Formula; Case; Functional; Remark; Result
clean molybdenum (110) surface; "reaction MoCl5 → MoCl4* + Cl* at a full inhibitor layer of phenylphosphonic acid (bound by PhPO3H2 → PC6H6O3* + ½ H2; 2.0 per nm²), less one molecule per cell,, at a gas pressure of 10 Pa, in a 1.54 nm² simulation cell"; transition-state theory on optB88-vdW//r2SCAN+rVV10; "not checked against measurements; the product can fall back, so it assumes a further step that takes 1 s; with estimated vibrations"; "log10 of the net rate per site in s⁻¹, ignoring competing reactions (250 °C) -0.7; log10 of the net rate per site in s⁻¹, ignoring competing reactions (400 °C) -0.5; log10 of the net rate per site in s⁻¹, ignoring competing reactions (550 °C) -0.4"
non-crystalline HfO2 with 6.7 surface OH groups per square nanometer; "reaction O-H* + HfI4 → O-HfI3* + HI at a full inhibitor layer of (dimethylamino)trimethylsilane (bound by SiMe3(NMe2) + H* → SiC3H9* + C2H7N; 2.5 per nm²), at a gas pressure of 10 Pa, in a 1.19 nm² simulation cell"; transition-state theory on ωB97M-V//r2SCAN+rVV10; "not checked against measurements; one patch of a glass that a learned potential made; with estimated vibrations"; "log10 of the net rate per site in s⁻¹, ignoring competing reactions (250 °C) -1.4; log10 of the net rate per site in s⁻¹, ignoring competing reactions (350 °C) -1.3"
bare W(110); "MoCl5 adsorbed on a full inhibitor layer of butylsilane (bound by SiH3(nBu) → SiC4H11* + ½ H2; 4.7 per nm²), less one molecule per cell,, 1.48 nm² cell"; transition-state theory on r2SCAN+rVV10; "not checked against measurements; the adsorbed precursor is ionized, so this holds only at about one per cell; the reference layer relaxed to a lower form; with estimated vibrations"; "Arrhenius activation energy of molecular desorption (400 °C) 1.85 eV; log10 of the prefactor of molecular desorption in s⁻¹ (400 °C) 16.8; log10 of the rate constant of molecular desorption in s⁻¹ (250 °C) -1.0; log10 of the rate constant of molecular desorption in s⁻¹ (400 °C) 3.0; log10 of the rate constant of molecular desorption in s⁻¹ (550 °C) 5.5"
clean ruthenium (0001) surface; "reaction [C2H3O2]* + Ru(acac)2(CO)2 → [C2H3O2]Ru(acac)2(CO)* + CO (Ru(acac)2(CO)2 = bis(acetylacetonato)dicarbonylruthenium) at a full inhibitor layer of acetic acid (bound by AcOH → C2H3O2* + ½ H2; 7.6 per nm²), at a gas pressure of 10 Pa, in a 1.57 nm² simulation cell"; transition-state theory on r2SCAN+rVV10; "not checked against measurements; with estimated vibrations"; "Arrhenius activation energy of desorption of the gaseous product (250 °C) 0.39 eV; log10 of the prefactor of desorption of the gaseous product in s⁻¹ (250 °C) 15.4; log10 of the rate constant of desorption of the gaseous product in s⁻¹ (250 °C) 11.7"